compound & space group & method & calculated density [g/cm^3] & energy above the convex hull of competing phases [meV per atom] & cohesive energy Ec [eV atom⁻¹] & density of states at the Fermi level [per eV per atom] \\
\hline
Pd₈P & Pnma & r2SCAN & 10.80 & 21 & 4.26 & 0.48 \\